{"compound": "Sc3TiSn2N2", "space_group": "P3m1, No. 156", "method": "PET-OMat-S (machine-learned potential)", "E_f [eV per atom]": -1.25}
{"compound": "Cd3N2", "space_group": "R-3c, No. 167", "method": "PET-OMat-S (machine-learned potential)", "E_f [eV per atom]": 0.52, "lab value": "Cd3N2 (Ia-3): formation enthalpy = 39.8 kcal/mol, or 0.345 eV/atom (298 K)"}
{"compound": "RhPdNi2Ge2", "space_group": "P4mm", "method": "BEEF-vdW", "E_f [eV per atom]": -0.43}
{"compound": "Sn2H2Cl4", "space_group": "P21/c", "method": "r2SCAN+rVV10", "E_f [eV per atom]": -0.68}
{"compound": "Li2HgGeS2Se2", "space_group": "Fmm2", "method": "PET-MAD-S 1.6 (machine-learned potential)", "E_f [eV per atom]": -0.82}
{"compound": "Rb3TaCO8", "space_group": "Cm, No. 8", "method": "SCAN", "remark": "doubtful: it includes the strain energy of another functional's geometry", "E_f [eV per atom]": -1.94}
{"compound": "RuGe4", "space_group": "P3_121, No. 152", "method": "DFT (r2SCAN)", "E_f [eV per atom]": -0.01}
{"compound": "FeGe2", "space_group": "C2/m, No. 12", "method": "DFT (r2SCAN)", "remark": "doubtful", "E_f [eV per atom]": 0.14}
{"compound": "Zr3Pd2Ni2P4", "space_group": "Pm, No. 6", "method": "DFT (r2SCAN)", "E_f [eV per atom]": -1.08}
{"compound": "CuHgGe2P3As", "space_group": "P1, No. 1", "method": "hybrid DFT (HSE06)", "remark": "doubtful: it includes the strain energy of another functional's geometry", "E_f [eV per atom]": 0.01}
{"compound": "Ta2MoS5Se", "space_group": "Cm, No. 8", "method": "HSE06+D3(BJ)", "E_f [eV per atom]": -1.14}
{"compound": "MoNi4", "space_group": "R-3m, No. 166", "method": "DFT (PBEsol)", "E_f [eV per atom]": 0.13}
{"compound": "PtRuNi2Al4", "space_group": "Amm2, No. 38", "method": "DFT (r2SCAN)", "E_f [eV per atom]": -0.81}
{"compound": "Lu3YO6", "space_group": "R-3, No. 148", "method": "DFT (PBEsol)", "E_f [eV per atom]": -3.61}
{"compound": "Ga2AlN2Sb", "space_group": "Imm2, No. 44", "method": "DFT (r2SCAN)", "E_f [eV per atom]": -0.34}
{"compound": "PbCrF6", "space_group": "R-3m", "method": "DFT (PBEsol)", "E_f [eV per atom]": -2.44}
{"compound": "AgNi2SbTe4", "space_group": "I-42m, No. 121", "method": "SevenNet-l3i5 (machine-learned potential)", "E_f [eV per atom]": -0.07}
{"compound": "Pt4NiAl2Ru3", "space_group": "Amm2, No. 38", "method": "r2SCAN-L", "remark": "doubtful: it includes the strain energy of another functional's geometry", "E_f [eV per atom]": -0.31}
{"compound": "ScTiNi", "space_group": "P-62m", "method": "BEEF-vdW", "remark": "doubtful: it includes the strain energy of another functional's geometry", "E_f [eV per atom]": -0.31}
{"compound": "Fe2CoB2", "space_group": "Immm, No. 71", "method": "SevenNet-0 (machine-learned potential)", "E_f [eV per atom]": -0.32}
{"compound": "Ga5As2P3", "space_group": "I-4m2", "method": "DFT (LDA)", "remark": "doubtful: it includes the strain energy of another functional's geometry", "E_f [eV per atom]": -0.36}
{"compound": "GdY3Al4O12", "space_group": "Pm", "method": "DFT (PBEsol)", "E_f [eV per atom]": -3.42}
{"compound": "VMo2Se4Te2", "space_group": "P3m1, No. 156", "method": "TM", "remark": "doubtful: it includes the strain energy of another functional's geometry", "E_f [eV per atom]": -0.59}
{"compound": "Ta3Co3Cu4", "space_group": "P3m1, No. 156", "method": "DFT (PBEsol)", "E_f [eV per atom]": 0.29}
{"compound": "ordered BaI1.5Br0.5", "space_group": "P-3m1, No. 164", "method": "DFT (LDA)", "E_f [eV per atom]": -2.15}
{"compound": "TiMoS2Te2", "space_group": "P-6m2, No. 187", "method": "DFT (LDA)", "E_f [eV per atom]": -0.82}
{"compound": "Hf4CdGaN2", "space_group": "P-6m2, No. 187", "method": "WC", "remark": "doubtful: it includes the strain energy of another functional's geometry", "E_f [eV per atom]": -1.26}
{"compound": "LiAlPb2O6", "space_group": "R3, No. 146", "method": "MS-B86bl", "remark": "doubtful: it includes the strain energy of another functional's geometry", "E_f [eV per atom]": -1.43}
{"compound": "Ag7Au2Sn3", "space_group": "P3m1", "method": "DFT (PBEsol)", "E_f [eV per atom]": 0.06}
{"compound": "BaSrSbI", "space_group": "R3m, No. 160", "method": "SevenNet-0 (machine-learned potential)", "E_f [eV per atom]": -1.42}
{"compound": "InB7P6As2", "space_group": "P3m1, No. 156", "method": "MACE-MPA-0 (machine-learned potential)", "E_f [eV per atom]": -0.25}
{"compound": "CdHg3BeTe5", "space_group": "R3m, No. 160", "method": "MACE-MPA-0+D3(BJ) (machine-learned potential)", "E_f [eV per atom]": -0.11}